Simulation summary

With DFT (PBEsol), we obtain for orthorhombic FeSe2 (at 4 GPa) a largest Fe–ligand distance in the first coordination shell of 2.324 Å and a volume change of -2.655 %.
Calculations on orthorhombic FeS2 with DFT (PBEsol) yield a largest Fe–ligand distance in the first coordination shell of 2.212 Å.
With DFT (PBEsol), we obtain for loellingite As2Fe a largest Fe–ligand distance in the first coordination shell of 2.353 Å.